DFT results

formula & system & method & remark & result \\
\hline
bare tungsten(110) & reaction C6H13S* + H2O → HexSH + OH* at a full inhibitor layer of hexanethiol (bound by HexSH → C6H13S* + ½ H2; 6.1 per nm²), 1.48 nm² slab cell, gas phase at 10 Pa & transition-state theory on optB88-vdW//r2SCAN+rVV10 & r2SCAN+rVV10 missed its lab check on layers' densities and losses; the reference surface relaxed to a lower form; with estimated vibrations & Arrhenius activation energy for desorption of the gaseous product at 250 °C 1.85 eV; common logarithm of k_des in s⁻¹ for the volatile product at 250 °C 2.8 \\
amorphous TiO₂ surface with an OH density of 4.1 nm⁻² & reaction O-H* + Hf(OiPr)4 → O-Hf(OiPr)3* + iPrOH (Hf(OiPr)4 = tetraisopropoxohafnium), 1.46 nm² slab cell, gas phase at 10 Pa & transition-state theory on ωB97M-V//r2SCAN+rVV10 & not checked against measurements; includes a surface proton's move; one patch of a glass that a learned potential made; the path is probably at a poor site & Arrhenius activation energy for desorption of the gaseous product at 250 °C 0.91 eV; common logarithm of k_des in s⁻¹ for the volatile product at 250 °C 9.1 \\
methylated amorphous SiO2 (a model of SiOCH), with 2.8 Si-CH3 and 1.4 OH per nm² & reaction O-H* + Ru(EtCp)(dmpd) → O-Ru(EtCp)* + Hdmpd (Ru(EtCp)(dmpd) = (2,4-dimethylpentadienyl)(ethylcyclopentadienyl)ruthenium) at a full inhibitor layer of (dimethylamino)trimethylsilane (bound by SiMe3(NMe2) + H* → SiC3H9* + C2H7N; 0.7 per nm²), 1.45 nm² cell, gas at 10 Pa & transition-state theory on rev-vdW-DF2//r2SCAN+rVV10 & not checked against measurements; one patch of a glass that a learned potential made; the slab may have a lower form; with estimated vibrations & Arrhenius activation energy for desorption of the gaseous product at 250 °C 1.52 eV; common logarithm of k_des in s⁻¹ for the volatile product at 250 °C 5.1 \\
amorphous Si₃N₄ surface with 4.3 NH₂ nm⁻² and 4.3 NH nm⁻² & reaction [C2H3O2]* + Mo(cht)(CO)3 → [C2H3O2]Mo(cht)(CO)2* + CO (Mo(cht)(CO)3 = tricarbonyl(cycloheptatriene)molybdenum) at a full inhibitor layer of acetic acid (bound by AcOH + NH2* → C2H3O2* + NH3; 4.3 per nm²), less one molecule per cell,, 1.16 nm² slab cell, gas phase at 10 Pa & transition-state theory on optB88-vdW//r2SCAN+rVV10 & not checked against measurements; its edge-sharing tetrahedra may be unusually reactive; one patch of a glass that a learned potential made; the separated products may be too high; the slab has a lower form; with estimated vibrations & Arrhenius activation energy for desorption of the gaseous product at 250 °C 0.72 eV; common logarithm of k_des in s⁻¹ for the volatile product at 250 °C 6.7 \\
OH-terminated a-WO₃ (4.1 OH/nm²) as a model for tungsten native oxide & reaction O-H* + Ru(EtCp)2 → O-Ru(EtCp)* + EtCpH (Ru(EtCp)2 = bis(ethylcyclopentadienyl)ruthenium) at a full inhibitor layer of trimethoxy(propyl)silane (bound by Si(nPr)(OMe)3 + H* → SiC5H13O2* + CH4O; 2.0 per nm²), less one molecule per cell,, 1.46 nm² slab cell, gas phase at 10 Pa & transition-state theory on rev-vdW-DF2//r2SCAN+rVV10 & not checked against measurements; one patch of a glass that a learned potential made; with estimated vibrations & Arrhenius activation energy for desorption of the gaseous product at 250 °C 0.73 eV; common logarithm of k_des in s⁻¹ for the volatile product at 250 °C 12.5 \\
hydroxylated ZrO₂(1̄11) in the monoclinic phase, with 4.5 bridging OH/nm² & reaction C4H12NOSi* + H2 → C4H13NOSi + H* at a full inhibitor layer of bis(dimethylamino)dimethylsilane (bound by SiMe2(NMe2)2 + H* → SiC4H12N* + C2H7N; 2.3 per nm²), 1.33 nm² slab cell, gas phase at 10 Pa & transition-state theory on optB88-vdW//r2SCAN+rVV10 & r2SCAN+rVV10 missed its lab check on layers' densities and losses; other bonds change too; with estimated vibrations & Arrhenius activation energy for desorption of the gaseous product at 250 °C 1.29 eV; common logarithm of k_des in s⁻¹ for the volatile product at 250 °C 8.7 \\
amorphous Al2O3 with 7.2 OH per nm² & reaction O-H* + SiMe2(nOct)(NMe2) → O-SiMe2(nOct)* + HNMe2 (SiMe2(nOct)(NMe2) = (dimethylamino)dimethyl(octyl)silane), 2.22 nm² cell, gas at 10 Pa & transition-state theory on rev-vdW-DF2//r2SCAN+rVV10 & not checked against measurements; one patch of a glass that a learned potential made; the slab has a lower form & Arrhenius activation energy for desorption of the gaseous product at 250 °C 0.36 eV; common logarithm of k_des in s⁻¹ for the volatile product at 250 °C 12.7 \\
amorphous HfO₂ surface with an OH density of 6.7 nm⁻² & reaction OH* + HCOOH → O2CH* + H2O, 1.19 nm² slab cell, gas phase at 10 Pa & transition-state theory on optB88-vdW//r2SCAN+rVV10 & not checked against measurements; an upper limit; one patch of a glass that a learned potential made & Arrhenius activation energy for desorption of the gaseous product at 250 °C 1.00 eV; common logarithm of k_des in s⁻¹ for the volatile product at 250 °C 7.3 \\
AlN(0001) with 0.75 ML NH₂ + 0.25 ML NH₃ on the surface Al atoms & reaction N-H* + MoO2Br2 → N-MoO2Br* + HBr, 1.00 nm² slab cell, gas phase at 10 Pa & transition-state theory on rev-vdW-DF2//r2SCAN+rVV10 & not checked against measurements; the adsorbed by-product has given its proton to another atom; the polar slab has an unscreened field & Arrhenius activation energy for desorption of the gaseous product at 250 °C 0.41 eV; common logarithm of k_des in s⁻¹ for the volatile product at 250 °C 11.9 \\
amorphous Ta₂O₅ surface with an OH density of 4.7 nm⁻² & reaction [C2H5O]* + HfCl4 → Cl* + [C2H5O]HfCl3 at a full inhibitor layer of ethanol (bound by EtOH + OH* → C2H5O* + H2O; 4.7 per nm²), 1.27 nm² slab cell, gas phase at 10 Pa & transition-state theory on r2SCAN+rVV10 & not checked against measurements; in the adsorbed product the ligand only bridges to the surface; one patch of a glass that a learned potential made; the slab has a lower form; with estimated vibrations & Arrhenius activation energy for desorption of the gaseous product at 250 °C 1.24 eV; log10 of the pre-exponential of the product desorption step in s⁻¹ at 250 °C 19.3; common logarithm of k_des in s⁻¹ for the volatile product at 250 °C 7.3 \\
Si(110), with one H on each top Si atom & reaction Si-H* + SiH3Cl → Si-Cl* + SiH4, 1.25 nm² cell, gas at 10 Pa & transition-state theory on HSE06-D3(BJ)//r2SCAN+rVV10 & not checked against measurements & Arrhenius activation energy for desorption of the gaseous product at 250 °C 0.07 eV; common logarithm of k_des in s⁻¹ for the volatile product at 250 °C 12.0 \\
Cu₂O(100) surface bearing 5.6 bridging OH groups per nm², representing the native oxide of copper & reaction O-H* + Hf(OiPr)4 → O-Hf(OiPr)3* + iPrOH (Hf(OiPr)4 = tetraisopropoxohafnium), 1.43 nm² slab cell, gas phase at 10 Pa & transition-state theory on optB88-vdW//r2SCAN+rVV10 & not checked against measurements & Arrhenius activation energy for desorption of the gaseous product at 250 °C 0.68 eV; common logarithm of k_des in s⁻¹ for the volatile product at 250 °C 11.5 \\